First-principles data

RaTc2O8 (space group C2/m, no. 12); HSE06; computed Eg (direct) 4.79 eV; computed band gap including spin-orbit coupling 4.65 eV; computed SOC-corrected minimum direct gap 4.79 eV
Mn3Bi2Se2 (space group C2/m, no. 12); r2SCAN; E_form -0.4 eV/atom
C6H6BrNO (space group P21/c, no. 14); r2SCAN+rVV10; avg. Bader vol. (C) 9.8 Å3; avg. Bader vol. (H) 6.1 Å3; avg. Bader vol. (O) 16.0 Å3; avg. Bader vol. (N) 9.5 Å3; avg. Bader vol. (Br) 32.9 Å3
C4H12Cl4Se2Te (space group P21/c, no. 14); r2SCAN; r2SCAN gap without SOC 1.91 eV
RbV2O4(IO3)3 (space group Ima2, no. 46); r2SCAN shifted to the HSE06 gap; long-wavelength refractive index 2.16; electronic contribution to the dielectric constant 4.69; refractive index at 589 nm 2.30; long-wavelength birefringence 0.287; Δn at 589 nm 0.412; energy at which direct absorption first reaches 1 per micrometre 2.78 eV
C10H16Cl2N4O8 (space group P-1, no. 2); r2SCAN+rVV10; valence-band separation Ev1 − Ev2 0.09 eV
BaIn2Se4 (space group I422, no. 97); r2SCAN+rVV10; ratio of bulk modulus to shear modulus 1.69; longitudinal wave velocity 3.22 km s⁻¹; transverse elastic wave velocity vt 1.85 km s⁻¹; Debye-averaged speed of sound 2.06 km s⁻¹; Debye temperature (ΘD) 195 K; theoretical minimum κL 0.39 W/(m K)
Th2Cd3Pb3 (space group Pmmm, no. 47); r2SCAN; interband ε2 at 3 eV 12; interband ε2 at 5 eV 8.9